Calculated properties

Formula & Case & Method & Remark & Quadrupole coupling C_Q of ²H [MHz] & Field-gradient asymmetry η \\
\hline
amorphous InZnO_x (In/Zn = 5/1) & H atom (neighbours In at 1.85 Å (which has 4 O), In at 2.12 Å (5 O), In at 2.25 Å (5 O); nearest O at 2.56 and 2.58 Å) at an O vacancy holding two H (charge 0; as two H on metals; the missing O was bonded to 3 In; nearest metals In at 2.0 Å, In at 2.1 Å, In at 2.2 Å, In at 3.3 Å and Zn at 3.3 Å) & r2SCAN & such values missed their lab check, which had only other elements; a learned potential made the glass & 0.052 & 0.38 \\